Calculated properties

When ZnAl4As4Se (R3m) is calculated with r²SCAN, the average electron effective mass is 0.34 m_0.
When SrHOI (P63mc, hexagonal) is calculated with LDA, the average electron effective mass is 0.31 m_0.
When MgRaSbH (P3m1, trigonal) is calculated with GGA-PBEsol, the average electron effective mass is 0.25 m_0.
When GeBiSe3 (P-31m, trigonal) is calculated with optPBE-vdW, the average electron effective mass is 0.11 m_0.
We ran BLYP on InB3N4 (P-4m2, tetragonal) (remark: doubtful) and found that its average electron effective mass is 0.66 m_0.
We ran GGA-PBEsol on Ca6SeS5 (C2/m, monoclinic) (remark: doubtful) and found that its average electron effective mass is 0.39 m_0.
We ran GGA-PBEsol on AgLaO3 (Ama2, orthorhombic) (remark: doubtful) and found that its average electron effective mass is 2.56 m_0.
When KC2O2 (C2/m, monoclinic) is calculated with GGA-PBEsol, the average electron effective mass is 4.26 m_0.
We ran HLE16 on Y2SrF8 (C2/m, monoclinic) and found that its average electron effective mass is 4.44 m_0.
When Al2GaInSb4 (P-4m2, tetragonal) is calculated with r²SCAN, the average electron effective mass is 0.13 m_0.
When Mg2SeTe (P4/mmm, tetragonal) is calculated with WC, the average electron effective mass is 0.24 m_0.
When HfNa2Cl4Br2 (I4/m, tetragonal) is calculated with r2SCAN+D3(BJ)-ATM, the average electron effective mass is 2.78 m_0.
When SnZrSr2O6 (Pm, monoclinic) is calculated with r²SCAN, the average electron effective mass is 0.52 m_0.
When CdNa2SiSe4 (I-42m, tetragonal) is calculated with PBEsol+D4 (remark: doubtful), the average electron effective mass is 0.19 m_0.
When In2MgSeSTe2 (P1, triclinic) is calculated with GGA-PBEsol, the average electron effective mass is 0.15 m_0.
We ran r²SCAN on RhAgSe2 (R3m, rhombohedral) and found that its average electron effective mass is 0.21 m_0.
We ran HSE06+D3(BJ) on HgZnMgCl6 (Cm, monoclinic) and found that its average electron effective mass is 0.54 m_0.
We ran r2SCAN+D3(BJ)-ATM on VLu2AsO8 (I-4m2, tetragonal) and found that its average electron effective mass is 2.15 m_0.
When HgZn5S4Te2 (R3) is calculated with GGA-PBEsol, the average electron effective mass is 0.11 m_0.
We ran r²SCAN on Mg2In2O5 (R3m) and found that its average electron effective mass is 0.28 m_0.
When LaLuSe3 (Pnma) is calculated with SG4 (remark: doubtful), the average electron effective mass is 0.89 m_0.
We ran TASK on strontium metaphosphate (C2/m, monoclinic) and found that its average electron effective mass is 0.61 m_0.
We ran HSE on InGaSrS4 (P4/nbm, tetragonal) and found that its average electron effective mass is 0.41 m_0.
We ran GGA-PBEsol on mercury(II) metavanadate (C2/m, monoclinic) (remark: doubtful) and found that its average electron effective mass is 4.32 m_0.